First-principles data

Within r²SCAN, tetragonal ScSnTe [#129] (at 2 GPa) is found to have a change in volume of -2.968 %.
trigonal Mo3Se7TaTe [#156] (at 1.5 GPa) was studied in r²SCAN+D3(BJ), where its change in volume equals -3.081 %.
Within r²SCAN, tetragonal Ag2PbTe4Zn [#121] (at 3 GPa) is found to have a change in volume of -6.003 %.
Within HSE06+D3, tetragonal F2Xe [#139] (at 2 GPa) is found to have a change in volume of -14.20 %.
Within HSE06, In3Al2As5 [R3m] (at 3 GPa) is found to have a change in volume of -4.169 %.
Within r²SCAN, Sc2FeCuCo4C2 [I4/mmm] (at 4 GPa) is found to have a change in volume of -1.774 %.
Within r²SCAN, 15R-CSi (at 10 GPa) is found to have a change in volume of -3.981 %.
trigonal Al3As4In3Sb2 [#156] (at 1 GPa) was studied in HSE06, where its change in volume equals -1.605 %.